Task: estimate the PBEsol on HSE06 geometries result for C on Si's site next to vanadium (V, which isn't a vacancy) on Si's site in 4H-SiC (space group P63mc) (4H polytype, charge -1, spin 1, on the quasi-cubic site of Si and the quasi-cubic site of Si, about C1 symmetry, nucleus: V with 4 C at 2.01 to 2.05 Å, part of the defect and with the most spin) (remark: transition-metal guests' couplings missed their lab check; the orbital term is left out, and may be large).
Answer: isotropic ⁵¹V hyperfine coupling a -57.0 MHz and axial ⁵¹V hyperfine coupling b (A∥ = a + 2b) 6.11 MHz